| Formula | System | Functional | Remark | Result |
|---|---|---|---|---|
| GaEt3 adsorbed on dried amorphous SiO2, with strained, exposed Si and 1.4 free OH per nm² | molecular adsorption, coverage 0.69 nm⁻² | HSE06-D3//r²SCAN+rVV10 | the same calculation in r2SCAN+rVV10 missed its lab check; one small patch, and a learned potential made the glass; the surface is metastable, as it has a lower form; at best metastable, as a reacted form is lower in r2SCAN+rVV10 | adsorption energy, defined as E(adsorbate/surface) − E(surface) − E(free adsorbate) -0.99 eV |
| CH$_{4}$/fluorinated m-HfO$_{2}$(-111) (18.3 F nm⁻²) | molecular adsorption, coverage 0.76 nm⁻² | ωB97M-V//r²SCAN+rVV10 | not checked against measurements; the surface is metastable, as it has a lower form | adsorption energy, defined as E(adsorbate/surface) − E(surface) − E(free adsorbate) -0.20 eV |
| trisilylamine adsorbed on β-Si3N4(0001) with 6.0 F and 6.0 NH per nm² | molecular adsorption, coverage 0.67 nm⁻² | RPBE-D3//r²SCAN+rVV10 | not checked against measurements | adsorption energy, defined as E(adsorbate/surface) − E(surface) − E(free adsorbate) -0.48 eV |
| RuO4 adsorbed on Ru(0001) precovered with 9.8 O per nm² | 1.02 nm² cell | optB88-vdW//rev-vdW-DF2 | the same calculation in rev-vdW-DF2 missed its lab check on clean surfaces | energy of adsorption (negative = exothermic) -2.33 eV |
| ZnMe2 adsorbed on bare anatase TiO2(101) | molecular adsorption, coverage 0.86 nm⁻² | ωB97M-V//r²SCAN+rVV10 | not checked against measurements | adsorption energy, defined as E(adsorbate/surface) − E(surface) − E(free adsorbate) -0.80 eV |
| AlMe2Cl/Ge(111):Cl with one Cl on every top Ge atom | molecular adsorption, coverage 0.80 nm⁻² | r²SCAN+rVV10 | not checked against measurements; counts from the monomer, though the vapour can be largely dimers | adsorption energy, defined as E(adsorbate/surface) − E(surface) − E(free adsorbate) -0.38 eV |
| SiH$_{3}$OCH$_{3}$/NbSi$_{2}$(10-12) (Si-terminated) | - | rev-vdW-DF2 | this method missed its lab check; some starts fell apart, so it may be short-lived | energy of adsorption (negative = exothermic) -1.18 eV; energy of formation from CH$_{4}$(g), H$_{2}$O(g), SiH$_{4}$(g) and H$_{2}$(g) -0.70 eV |
| Si$_{2}$H$_{6}$ adsorbed on Mo(110) already carrying 5.3 Br adatoms per square nanometre | periodic surface cell of 1.12 square nanometres | RPBE//rev-vdW-DF2 | the same calculation in rev-vdW-DF2 missed its lab check on clean surfaces; an adsorbed state may be short-lived; only a state on top of the layer, and a chemisorbed one may have been missed; it may split as it lands | energy of adsorption (negative = exothermic) 0.21 eV |